Calculated properties

crystal & symmetry & case & method & remark & result \\
\hline
ferroelectric LiNbO3 & R3c & interstitial silicon (Si_i), with the pure elements as reservoirs & rev-vdW-DF2 with HSE06 band edges & a lower state may be missing; the guest may have taken a host atom's site; not checked against measurements & formation energy with Fermi level in mid gap -4.62 eV; most stable charge with Fermi level in mid gap 4 e \\
amorphous In-Ga-Zn-O (In:Ga:Zn = 10:1:1) & - & Ga atom (bonded to 6 O at 1.97 to 2.05 Å), defect-free, quenched sample 3 & LAK on r²SCAN geometries & such values missed their lab check; a learned potential made the glass & quadrupole coupling C_Q of ⁷¹Ga -11.2 MHz \\
wurtzite AlN with Ca on 8.33% of the cation sites and Ti on 8.33% of the cation sites & - & (0001) film at -3% biaxial strain, one quasi-random Al40Ca4Ti4N48 cell & LDA & the same calculation in r2SCAN+rVV10 missed its lab check & electromechanical coupling kt² 3.7 % \\
hexagonal TaN & P-6m2 & molybdenum hopping between interstitial positions & optB86b-vdW on r²SCAN geometries & not checked against measurements; a lower, disordered structure isn't counted; a lower path may be missing & migration barrier (within the (001) plane) 2.02 eV; solution energy at the highest saddle (against bulk Mo) 15.26 eV \\
amorphous In-Ga-Zn-O (In:Ga:Zn = 1:4:1) & - & Zn atom (neighbours O at 1.89, 1.92 and 2.11 Å; nearest metal Ga at 3.00 Å; 2.21 Å from the defect) at an O vacancy holding one H (charge 0; as H on metal; the missing O was bonded to 2 Ga and 1 Zn; nearest metals Ga at 1.7 Å, Ga at 2.0 Å, Zn at 2.2 Å, Ga at 3.3 Å and Ga at 3.3 Å) & r²SCAN & a learned potential made the glass; it may ionize in a larger cell; this form is never the stable one in HSE06 & net s spin on the atom (in its PAW sphere) 0.017 electrons; net p spin on the atom (in its PAW sphere) 0.015 electrons; net d spin on the atom (in its PAW sphere) 0.013 electrons \\
Si2ON2 & Cmc21 & Sb on Si's site, with the pure elements as reservoirs & HSE06 & not checked against measurements & formation energy with Fermi level in mid gap 6.95 eV; most stable charge with Fermi level in mid gap -1 e; formation energy with Fermi level at valence band top (charge +1) 3.79 eV; formation energy with Fermi level at valence band top (charge 0) 6.98 eV; formation energy with Fermi level at valence band top (charge -1) 10.25 eV; formation energy with Fermi level at valence band top (charge -3) 21.56 eV \\
gas-phase reaction HfCpCl3 + SiH3NHSiH3 → Hf(N(SiH3)2)CpCl2 + HCl & - & second reactant: a molecular model of an imide bridge; surface modeled: silicon nitride & ωB97M-V//ωB97X-D3(BJ) & - & Eckart tunneling factor at the highest transition state (100 °C) 1; Eckart tunneling factor at the highest transition state (200 °C) 1; Eckart tunneling factor at the highest transition state (300 °C) 1; Eckart tunneling factor at the highest transition state (400 °C) 1 \\
pristine Cu(111) & - & reaction Ti(NMe2)4 → Ti(NMe2)3* + NMe2* (Ti(NMe2)4 = tetrakis(dimethylamido)titanium), 0.88 nm² cell & optB88-vdW//r²SCAN+rVV10 & r2SCAN+rVV10 missed its lab check on barriers; crowded by its periodic images & activation barrier (from the adsorbed state) 0.70 eV; transition-state energy (relative to the separated reactants) -0.49 eV \\
amorphous In-Ga-Zn-O (In:Ga:Zn = 2:2:1) & - & Ga atom (neighbours O at 1.80, 1.90, 1.90, 1.97 and 2.00 Å; nearest metal Ga at 2.87 Å; 2.33 Å from the defect) at interstitial H (charge +1; as a hydroxyl; nearest metals Ga at 2.3 Å, Ga at 2.5 Å, Ga at 2.5 Å, In at 2.6 Å and Zn at 3.0 Å) & r²SCAN & such values missed their lab check; a learned potential made the glass & quadrupole coupling C_Q of ⁷¹Ga 17.8 MHz; field-gradient asymmetry η 0.67 \\
gaseous 4-methylamino-3-penten-2-one (Hacnac) & - & C atom (bonded to 3 H and C; C-C 1.51 Å), isolated molecule & RPBE ΔSCF on r²SCAN+rVV10 geometries & - & core-level C 1s binding energy (from the vacuum level, calibrated to one measured line) 290.11 eV; core-level C 1s binding-energy shift (relative to C bonded to 4 H in gaseous CH4) -0.73 eV \\
protonolysis reaction InCl3(g) + CH3OH(g) → In(CH3O)Cl2(g) + HCl(g) & - & - & CCSD(T)//ωB97X-D3(BJ) & - & reaction enthalpy at 298 K 75.0 kJ/mol \\
aqueous cleavage of the Si-O bond of SiF2-O in the ring SiF2O(SiH2O)3 (a cluster model of SiO2) by acid hydrolysis with H3O⁺ & - & 3 further explicit waters, etchant at 1 mol/L, associative path & r²SCAN-D4/SMD//B3LYP-D4 & this method missed its lab check; probably too high, as the hydronium must stay beside the bond & Gibbs energy of the third intermediate relative to the separated reactants (adduct, 25 °C) 73.3 kJ/mol; Gibbs energy of the product complex relative to the separated reactants (25 °C) 49.5 kJ/mol \\
gallium zinc oxide (amorphous, 1 Ga per 2 Zn) & - & 14 O atoms (those within 4 Å of the defect) at an O vacancy (charge +2; the missing O was bonded to 4 Zn; nearest metals Zn at 2.2 Å, Zn at 2.6 Å, Zn at 3.0 Å, Ga at 3.1 Å and Zn at 3.2 Å) & r²SCAN & not checked against measurements; a learned potential made the glass; without the cell's charged background, about 0.2 eV higher per unit of positive charge & mean initial-state O 1s binding-energy shift (relative to the same atoms without the defect) 0.03 eV \\
product complex of the gas-phase ligand exchange Ir(acac)(CO)2 + AlI3 → IrI(CO)2 + Al(acac)I2 & - & singlet; acac: acetylacetonate & PBE0-D3(BJ)//ωB97X-D3(BJ) & not checked against measurements & enthalpy at 298 K relative to the separated reactants -193.5 kJ/mol \\
cubic GaP & F-43m & Si solute atom at an P lattice site, coherent TB on (111),, a rotation twin, charge -1, relative to its site in the bulk on the polar fault's lower-energy side & r²SCAN (VASP) & not checked against measurements; uncertain by about 0.005 eV from the potential step across the fault & site energy (1.2 Å from the fault's middle towards the cation face, in hexagonal stacking) 0.007 eV; site energy (2.0 Å from the fault's middle towards the anion face, in cubic stacking) 0.004 eV; site energy (4.3 Å from the fault's middle towards the cation face, in cubic stacking) -0.002 eV; site energy (5.1 Å from the fault's middle towards the anion face, in cubic stacking) 0.003 eV; site energy (7.5 Å from the fault's middle towards the cation face, in cubic stacking) 0.000 eV \\
a single Ir adatom on fcc Co(111) & - & - & r²SCAN+rVV10 & this method missed its lab check on metal adatoms & adsorption energy from the free atom (negative if bound) -6.048 eV \\
amorphous In-Ga-Zn-O (In:Ga:Zn = 5:1:6) & - & In atom (with a share of the trapped electrons; neighbours O at 2.06, 2.25 and 2.33 Å; nearest metal In at 2.88 Å; 3.65 Å from the defect) at interstitial H (charge -1; as a hydroxyl; nearest metals Zn at 2.4 Å, Zn at 2.5 Å, In at 2.7 Å, Zn at 2.9 Å and Zn at 3.3 Å) & r²SCAN ΔSCF & not checked against measurements; a learned potential made the glass; it may ionize in a larger cell; metals trap two of the electrons, and in HSE06 such forms are almost never as stable as charge +1; without the cell's charged background, about 0.2 eV higher per unit of positive charge & core-level In 3d binding-energy shift (relative to its element's mean in the defect-free film) -0.37 eV \\
m-ZrO2 & - & hydrogen–fluorine defect pair (H_i–F_i), charge -1, spin 1/2, about C1 symmetry, nucleus: Zr with 7 O at 2.08 to 2.27 Å, 3.24 Å from the atom with the most spin & r²SCAN on HSE06 geometries & this charge is never the stable one & net spin on the atom (in its Voronoi cell) 0.136 electrons \\
a-SiO2 slab with 4.1 surface OH per nm² & - & MoO2Cl2 adsorbed on a full inhibitor layer of 1,3-dimethylimidazol-2-ylidene (bound by IMe + H* → C5H9N2*; 0.7 per nm²), 1.45 nm² cell & transition-state theory on rev-vdW-DF2//r²SCAN+rVV10 & not checked against measurements; one patch of a glass that a learned potential made; the slab has a lower form; with estimated vibrations & Arrhenius activation energy of molecular desorption (400 °C) 1.25 eV; log10 of the rate constant of molecular desorption in s⁻¹ (250 °C) 5.5; log10 of the rate constant of molecular desorption in s⁻¹ (400 °C) 8.2; log10 of the rate constant of molecular desorption in s⁻¹ (550 °C) 9.9 \\
c-BAs & - & phosphorus atom occupying a boron lattice site (PB), neutral, 1e20 defects/cm³ & PBEsol (partly with r²SCAN force constants) + T-matrix and Boltzmann transport & the same calculation in r2SCAN missed its lab check; rough, as its electronic state depends on the k-points; the force constants are rough & lattice thermal conductivity at 300 K (with only the defect's mass change) 696 W/(m K); lattice thermal conductivity at 300 K (with only the defect's force-constant change) 105 W/(m K) \\
cubic In3AlAs4 & P-43m & tin atom occupying an arsenic lattice site (SnAs), an ordered alloy & r²SCAN+rVV10 & - & Bader charge of the Sn atom (defect charge -1) -0.71 e \\
α-quartz GeO2 & - & nitrogen atom occupying an oxygen lattice site (NO), in its lowest form at each charge & r²SCAN & not checked against measurements & transition level above valence band (0/-1) 2.62 eV; pressure coefficient of the transition level's height above the valence band (0/-1) 0 meV/GPa; pressure coefficient of the transition level's depth below the conduction band (0/-1) 42 meV/GPa \\
cubic In2O3 & - & zinc atom occupying an indium lattice site (ZnIn), on the 24d site with 6 O neighbours at a mean 2.19 Å & DD-RSH-CAM & this charge state isn't settled & distance from the Zn atom to its nearest neighbour, O (charge +3) 1.96 Å; displacement of the Zn atom from the lattice site (charge +3) 0.49 Å \\
clean C54-type TiSi2(001) in comparison with amorphous SiO2 at a surface OH concentration of 4.1 per nm² & - & initial uptake of HfCl4 after the inhibitor aniline (100 Pa; a layer with a one-molecule gap in each cell wherever it stays), precursor at 10 Pa & transition-state theory on rev-vdW-DF2//r²SCAN+rVV10 (no better than guessing on published processes) & this method missed its lab check on sticking probabilities; first steps on ideal surfaces, not a film's selectivity; one patch of a glass that a learned potential made; the limits are for a further step that takes 1 s or no time; the slab has a lower form; this approach missed its lab check on selectivity; uptake on TiSi2(001) is rough & lower limit of log10 of the uptake rate on TiSi2(001) over that on SiO2 (150 °C) -13.7; lower limit of log10 of the uptake rate on TiSi2(001) over that on SiO2 (250 °C) -14.1; lower limit of log10 of the uptake rate on TiSi2(001) over that on SiO2 (350 °C) -14.0; upper limit of log10 of the uptake rate on TiSi2(001) over that on SiO2 (150 °C) -5.4; upper limit of log10 of the uptake rate on TiSi2(001) over that on SiO2 (250 °C) -4.9; upper limit of log10 of the uptake rate on TiSi2(001) over that on SiO2 (350 °C) -4.2 \\
diamond cubic Si & Fd-3m & Ta on Si's site, charge -1, spin 1, about Td symmetry, nucleus: Ta with 4 Si at 2.49 Å, part of the defect and with the most spin & PBEsol on HSE06 geometries & transition-metal guests' couplings missed their lab check; much of the isotropic part may be the PAW potential's error; the PAW potential made test molecules' isotropic parts too large; the orbital term is left out, and may be large; the isotropic part lacks core polarization & isotropic ¹⁸¹Ta hyperfine coupling a -27.6 MHz \\
aqueous half-reaction [Fe(OH)(H2O)5]²⁺ + H⁺ + e⁻ ⇌ [Fe(H2O)6]²⁺ & - & - & LC-ωPBE-D3(BJ)/SMD//B3LYP-D4 with no outer waters & the same calculation in ωB97M-V/SMD missed its lab check; the method's mean absolute error on like measurements is 0.44 V & standard reduction potential vs SHE 1.55 V \\
gaseous GaMe2(NMe3) & - & name: dimethyl(trimethylamine)gallium & ωB97M-V//ωB97X-D3(BJ) & - & Ga 4p share of the extra electron's orbital in the relaxed anion 39 %; Ga 4s share of the extra electron's orbital in the relaxed anion 29 %; C 2p share of the extra electron's orbital in the relaxed anion 15 %; H 1s share of the extra electron's orbital in the relaxed anion 6 %; C 2s share of the extra electron's orbital in the relaxed anion 4 %; share of the extra electron's orbital in the relaxed anion that lies outside the free atoms' occupied shells 6 % \\
amorphous In-Ga-Zn oxide (In:Ga:Zn = 1:2:1) & - & O atom (bonded to 2 Ga and 2 Zn at 1.89 to 2.17 Å), defect-free, quenched sample 3 & r²SCAN & such values missed their lab check; a learned potential made the glass & quadrupole coupling C_Q of ¹⁷O 4.34 MHz; field-gradient asymmetry η 0.73 \\
Al(CH2CHCH2)(C2H5)* dissociation into Al(CH2CHCH2)* and C2H5* on the Al/Ir-terminated IrAl(110) surface & - & - & rev-vdW-DF2 & this method missed its lab check & activation barrier from the adsorbed reactant 0.90 eV \\
alpha-Al2O3 & - & mercury atom occupying an aluminum lattice site (HgAl), in its lowest form at each charge & r²SCAN & not checked against measurements & relaxation volume (charge -1, Fermi level at the valence band top) 14.4 Å³; relaxation volume (charge -1, Fermi level at the conduction band bottom) 6.5 Å³; slope of the formation energy with tensile biaxial strain in the (001) plane (charge -1, Fermi level at the valence band top) -526 meV/%; slope of the formation energy with tensile strain under uniaxial stress along [100] (charge -1, Fermi level at the valence band top) -186 meV/% \\
Pt(PF3)* dissociation into Pt* and PF3* on Si-terminated PtSi(011) (b < a < c setting) & - & - & harmonic transition-state theory on RPBE//rev-vdW-DF2 & - & log10 of the forward rate constant in s⁻¹ (200 °C) -8.3; log10 of the forward rate constant in s⁻¹ (300 °C) -4.5; log10 of the forward rate constant in s⁻¹ (400 °C) -1.9; log10 of the backward rate constant in s⁻¹ (300 °C, per site at unit coverages) 13.1 \\
H atom transfer from adsorbed SiHI3 to the Si-terminated NbSi2(10-12) surface, leaving SiI3* & - & - & harmonic transition-state theory on RPBE//rev-vdW-DF2 & the path may rise further; only an estimate, as no saddle converged & log10 of the backward rate constant in s⁻¹ (300 °C, per site at unit coverages) 4.8; log10 of the reaction probability per collision from the gas (300 °C) -6.7 \\